With LDA, we obtain for CsF₃Tl (space group Fm3̄m, #225) an average volume per atom of 20.1 Å^3/atom.